tetragonal TlCuFe2Se2S2 (I-4m2) by DFT (r2SCAN) -> calculated smallest valence-to-conduction band separation at the same k-point 0.78 eV